Relaxed structures from a DFT study of Mg on Hf's site next to Si on Hf's site in HfZrO4 (Pc); polar orthorhombic phase, Hf and Zr in alternate (001) planes

They can include metastable forms, forms that only their symmetry keeps from distorting, and reference structures, such as a clean host or a free molecule. Many lattices were held, and may come from another functional. Learned potentials proposed many of the starting structures, and made any amorphous part.

A supercell with the defect (14 Hf, 1 Mg, 64 O, 1 Si and 16 Zr atoms, charge -2), relaxed in r2SCAN:
96
Lattice="10.5309 0 -0.0159 -0.0154 5.0511 10.1562 5.2654 -10.1022 -0.008" pbc="T T T"
Hf 5.429 -8.9 0.018
Hf 10.744 -8.939 0.001
Hf 5.424 -3.892 0.039
Hf 10.729 -3.887 0.005
Hf 8.062 -1.195 0.009
Hf 8.071 -6.269 0.052
Hf 2.795 -1.209 0.058
O 11.985 -5.232 1.208
O 4.043 -4.894 1.22
O 6.703 -5.206 1.26
O 9.338 -4.869 1.274
O 1.435 -0.173 1.266
O 6.731 -0.155 1.264
O 4.092 0.177 1.256
O 9.337 0.187 1.285
O 13.852 -7.246 1.719
O 11.231 -2.822 1.729
O 5.987 -7.894 1.754
O 11.237 -7.928 1.795
O 8.584 -7.229 1.805
O 5.948 -2.85 1.796
O 3.329 -2.178 1.827
O 8.588 -2.184 1.781
Zr 7.726 -3.874 2.544
Zr 10.367 -1.186 2.531
Zr 10.377 -6.253 2.592
Zr 5.043 -6.24 2.613
Zr 13.028 -3.917 2.585
Zr 5.129 -1.14 2.612
Zr 2.467 1.181 2.556
Zr 7.743 1.246 2.61
O 11.586 -5.021 3.662
O 4.003 -4.688 3.736
O 6.526 -5.284 3.828
O 9.057 -4.829 3.838
O 1.165 -0.169 3.813
O 6.492 -0.11 3.841
O 3.777 0.131 3.758
O 9.066 0.173 3.847
O 15.14 -7.356 4.187
O 9.777 -7.21 4.33
O 7.133 -2.836 4.333
O 9.762 -2.182 4.339
O 12.45 -7.643 4.383
O 12.418 -2.81 4.366
O 4.568 -2.131 4.447
O 1.939 2.135 4.412
Hf 10.663 -3.846 5.016
Mg 5.285 1.149 5.044
Hf 8.084 -6.257 5.052
Hf 5.397 -3.92 5.059
Hf 2.804 -1.14 5.069
Hf 7.988 -1.146 5.076
Hf 10.658 1.186 5.059
Si 12.494 -6.919 5.807
O 11.966 -5.4 6.193
O 6.678 -5.247 6.342
O 9.31 -4.857 6.346
O 11.908 -0.24 6.332
O 4.002 0.22 6.333
O 14.636 -4.769 6.439
O 6.691 -0.196 6.416
O 9.305 0.168 6.371
O 6.088 2.326 6.72
O 8.509 2.828 6.784
O 11.228 -2.991 6.882
O 5.975 -2.849 6.89
O 8.603 -2.194 6.874
O 3.29 -2.148 6.912
O 0.649 2.175 6.88
O 3.313 2.88 6.921
Zr 15.62 -6.197 7.578
Zr 7.689 -3.86 7.606
Zr 13.054 -3.89 7.561
Zr 10.381 -1.255 7.599
Zr 5.072 -1.151 7.557
Zr 2.444 1.149 7.58
Zr 10.244 -6.195 7.663
Zr 7.76 1.028 7.705
O 11.732 -5.255 8.842
O 6.428 -5.233 8.895
O 9.072 -4.883 8.907
O 14.335 -4.899 8.923
O 6.457 -0.197 8.919
O 11.733 -0.192 8.86
O 9.115 0.106 8.921
O 3.84 0.201 8.875
O 7.173 -2.87 9.435
O 12.435 -2.867 9.388
O 4.531 -2.202 9.389
O 9.803 -2.231 9.436
O 1.892 2.195 9.42
O 7.139 2.182 9.404
O 4.52 2.842 9.428
O 9.744 2.797 9.358
Hf 13.328 -1.173 10.109

A supercell with the defect (14 Hf, 1 Mg, 64 O, 1 Si and 16 Zr atoms, charge -2), relaxed in HSE06:
96
Lattice="10.5309 0 -0.0159 -0.0154 5.0511 10.1562 5.2654 -10.1022 -0.008" pbc="T T T"
Hf 5.429 -8.893 0.025
Hf 10.749 -8.928 0.017
Hf 5.426 -3.884 0.047
Hf 10.73 -3.878 0.015
Hf 8.06 -1.199 0.02
Hf 8.071 -6.275 0.061
Hf 2.797 -1.215 0.068
O 12.003 -5.212 1.211
O 4.06 -4.907 1.222
O 6.72 -5.19 1.262
O 9.351 -4.878 1.278
O 1.452 -0.159 1.27
O 6.751 -0.134 1.273
O 4.11 0.164 1.259
O 9.357 0.177 1.291
O 6.005 -7.874 1.735
O 13.862 -7.259 1.709
O 11.242 -2.804 1.718
O 11.252 -7.906 1.794
O 8.599 -7.246 1.791
O 5.961 -2.832 1.785
O 3.342 -2.194 1.814
O 8.6 -2.198 1.771
Zr 10.363 -1.188 2.537
Zr 5.044 -6.242 2.616
Zr 10.371 -6.246 2.6
Zr 7.722 -3.868 2.552
Zr 13.029 -3.911 2.594
Zr 5.127 -1.141 2.622
Zr 2.46 1.186 2.563
Zr 7.744 1.258 2.63
O 11.569 -5.005 3.657
O 3.998 -4.699 3.734
O 6.512 -5.277 3.83
O 9.042 -4.837 3.838
O 1.146 -0.157 3.812
O 6.478 -0.1 3.843
O 3.755 0.113 3.753
O 9.047 0.156 3.85
O 15.131 -7.391 4.149
O 9.765 -7.21 4.314
O 7.122 -2.827 4.318
O 12.41 -2.8 4.349
O 9.753 -2.195 4.323
O 12.446 -7.632 4.389
O 4.558 -2.141 4.43
O 1.931 2.145 4.396
Hf 10.658 -3.84 5.02
Hf 8.081 -6.259 5.059
Hf 5.389 -3.92 5.065
Hf 7.982 -1.152 5.086
Hf 2.803 -1.147 5.079
Mg 5.275 1.155 5.053
Hf 10.656 1.187 5.065
Si 12.494 -6.918 5.817
O 11.977 -5.399 6.204
O 6.686 -5.235 6.346
O 9.32 -4.868 6.349
O 11.918 -0.23 6.338
O 4.005 0.203 6.341
O 6.704 -0.196 6.43
O 9.313 0.157 6.378
O 14.648 -4.774 6.456
O 6.088 2.333 6.724
O 8.511 2.813 6.778
O 11.242 -2.975 6.868
O 5.985 -2.835 6.875
O 3.304 -2.166 6.899
O 8.618 -2.21 6.861
O 0.657 2.192 6.864
O 3.323 2.866 6.909
Zr 15.619 -6.197 7.591
Zr 7.687 -3.856 7.61
Zr 13.053 -3.89 7.572
Zr 10.381 -1.256 7.606
Zr 5.071 -1.156 7.567
Zr 2.442 1.152 7.588
Zr 10.241 -6.195 7.673
Zr 7.757 1.027 7.714
O 11.712 -5.238 8.847
O 6.408 -5.215 8.893
O 9.052 -4.899 8.904
O 14.316 -4.913 8.926
O 6.441 -0.181 8.92
O 11.717 -0.178 8.862
O 9.098 0.092 8.922
O 3.822 0.189 8.875
O 9.738 2.789 9.347
O 7.167 -2.857 9.416
O 12.43 -2.854 9.375
O 4.524 -2.212 9.376
O 9.8 -2.241 9.422
O 1.884 2.208 9.404
O 7.135 2.192 9.393
O 4.513 2.832 9.416
Hf 13.328 -1.174 10.118

A supercell with the defect (14 Hf, 1 Mg, 64 O, 1 Si and 16 Zr atoms, charge -2), relaxed in PBEsol:
96
Lattice="10.5309 0 -0.0159 -0.0154 5.0511 10.1562 5.2654 -10.1022 -0.008" pbc="T T T"
Hf 5.429 -8.897 0.017
Hf 10.745 -8.939 0
Hf 5.424 -3.891 0.037
Hf 10.73 -3.886 0.003
Hf 8.062 -1.197 0.006
Hf 8.071 -6.269 0.051
Hf 2.796 -1.21 0.057
O 11.984 -5.231 1.214
O 4.04 -4.894 1.224
O 6.7 -5.206 1.266
O 9.336 -4.868 1.28
O 1.432 -0.173 1.272
O 6.73 -0.154 1.269
O 4.09 0.176 1.262
O 9.334 0.189 1.291
O 13.856 -7.248 1.716
O 11.235 -2.819 1.727
O 5.992 -7.891 1.751
O 11.24 -7.924 1.793
O 8.588 -7.233 1.803
O 5.951 -2.847 1.794
O 3.333 -2.181 1.825
O 8.592 -2.186 1.781
Zr 7.724 -3.874 2.541
Zr 10.366 -1.184 2.528
Zr 5.043 -6.234 2.607
Zr 10.374 -6.249 2.588
Zr 13.025 -3.918 2.582
Zr 5.127 -1.14 2.609
Zr 2.464 1.179 2.551
Zr 7.744 1.24 2.601
O 11.586 -5.023 3.664
O 4.004 -4.686 3.733
O 6.526 -5.284 3.831
O 9.056 -4.826 3.839
O 1.164 -0.17 3.815
O 6.497 -0.117 3.838
O 3.774 0.129 3.757
O 9.067 0.175 3.847
O 15.143 -7.353 4.178
O 9.779 -7.2 4.326
O 7.134 -2.841 4.33
O 9.762 -2.178 4.332
O 12.452 -7.656 4.376
O 12.416 -2.813 4.359
O 4.569 -2.129 4.442
O 1.943 2.131 4.405
Hf 10.661 -3.843 5.013
Mg 5.286 1.149 5.043
Hf 8.084 -6.256 5.051
Hf 5.398 -3.921 5.057
Hf 2.802 -1.141 5.067
Hf 7.989 -1.147 5.072
Hf 10.659 1.189 5.056
Si 12.497 -6.918 5.807
O 11.959 -5.391 6.203
O 6.675 -5.247 6.349
O 11.905 -0.242 6.338
O 3.994 0.216 6.34
O 9.303 -4.852 6.351
O 14.634 -4.771 6.446
O 6.688 -0.2 6.422
O 9.303 0.168 6.376
O 6.085 2.324 6.73
O 8.517 2.824 6.794
O 11.229 -2.987 6.881
O 5.975 -2.849 6.889
O 3.294 -2.154 6.908
O 8.604 -2.195 6.873
O 0.654 2.18 6.877
O 3.316 2.876 6.918
Zr 15.619 -6.193 7.582
Zr 7.684 -3.861 7.603
Zr 13.049 -3.892 7.562
Zr 10.375 -1.254 7.596
Zr 5.067 -1.152 7.556
Zr 2.438 1.146 7.577
Zr 10.238 -6.19 7.661
Zr 7.756 1.023 7.703
O 11.731 -5.258 8.846
O 6.428 -5.232 8.899
O 9.069 -4.881 8.91
O 14.335 -4.897 8.925
O 6.454 -0.2 8.921
O 11.732 -0.193 8.863
O 9.115 0.107 8.924
O 3.838 0.203 8.876
O 7.173 -2.873 9.43
O 12.437 -2.872 9.384
O 4.531 -2.198 9.384
O 9.804 -2.227 9.431
O 1.893 2.191 9.414
O 7.142 2.175 9.402
O 4.52 2.845 9.423
O 9.748 2.804 9.358
Hf 13.328 -1.172 10.107

A supercell with the defect (14 Hf, 1 Mg, 64 O, 1 Si and 16 Zr atoms, charge -2), relaxed in RPBE:
96
Lattice="10.5309 0 -0.0159 -0.0154 5.0511 10.1562 5.2654 -10.1022 -0.008" pbc="T T T"
Hf 5.429 -8.904 0.008
Hf 8.073 -6.266 0.045
Hf 5.423 -3.898 0.032
Hf 10.729 -3.889 -0.004
Hf 2.795 -1.207 0.044
Hf 8.064 -1.198 -0.007
O 11.965 -5.253 1.211
O 4.023 -4.883 1.224
O 6.682 -5.225 1.26
O 9.322 -4.857 1.271
O 1.413 -0.19 1.262
O 6.703 -0.18 1.255
O 4.068 0.193 1.251
O 9.311 0.197 1.276
O 13.841 -7.238 1.744
O 5.966 -7.916 1.784
O 11.221 -7.942 1.802
O 8.569 -7.215 1.828
O 5.936 -2.863 1.813
O 11.22 -2.836 1.751
O 3.319 -2.165 1.844
O 8.575 -2.174 1.799
Zr 7.72 -3.881 2.532
Zr 10.363 -1.182 2.52
Zr 2.464 1.174 2.542
Zr 5.035 -6.241 2.617
Zr 10.381 -6.248 2.583
Zr 13.025 -3.924 2.574
Zr 5.121 -1.138 2.595
Zr 7.73 1.227 2.579
O 11.614 -5.051 3.671
O 3.998 -4.682 3.734
O 6.538 -5.292 3.818
O 9.074 -4.815 3.826
O 1.177 -0.182 3.805
O 6.503 -0.124 3.826
O 3.797 0.153 3.755
O 9.08 0.202 3.832
O 15.155 -7.291 4.246
O 9.803 -7.197 4.344
O 7.153 -2.856 4.349
O 12.468 -7.671 4.381
O 12.437 -2.828 4.38
O 9.781 -2.157 4.353
O 1.957 2.116 4.423
O 4.587 -2.113 4.459
Hf 8.093 -6.258 5.041
Hf 10.672 -3.847 5.005
Mg 5.301 1.144 5.032
Hf 10.658 1.199 5.048
Hf 5.397 -3.922 5.051
Hf 2.805 -1.132 5.056
Hf 7.992 -1.142 5.06
Si 12.5 -6.925 5.802
O 11.958 -5.4 6.19
O 6.669 -5.26 6.338
O 9.299 -4.843 6.341
O 11.895 -0.25 6.327
O 3.994 0.235 6.33
O 14.614 -4.779 6.417
O 6.668 -0.199 6.398
O 9.293 0.179 6.363
O 6.084 2.313 6.729
O 8.512 2.831 6.805
O 11.216 -3.001 6.902
O 5.959 -2.867 6.916
O 8.587 -2.178 6.894
O 3.279 -2.138 6.929
O 11.176 2.162 6.887
O 3.308 2.888 6.937
Zr 13.055 -3.896 7.548
Zr 5.066 -1.15 7.548
Zr 10.248 -6.19 7.646
Zr 15.62 -6.194 7.563
Zr 7.689 -3.864 7.596
Zr 10.379 -1.25 7.585
Zr 2.443 1.143 7.57
Zr 7.753 1.017 7.689
O 11.751 -5.276 8.828
O 6.448 -5.255 8.887
O 9.09 -4.864 8.897
O 14.354 -4.884 8.908
O 6.469 -0.221 8.909
O 11.747 -0.211 8.853
O 9.13 0.124 8.911
O 3.854 0.215 8.869
O 12.455 -2.894 9.404
O 4.548 -2.182 9.405
O 9.82 -2.208 9.446
O 1.911 2.17 9.435
O 7.154 2.156 9.412
O 9.763 2.82 9.372
O 4.54 2.861 9.434
O 7.191 -2.896 9.455
Hf 10.725 -3.892 10.138
Hf 13.329 -1.176 10.104
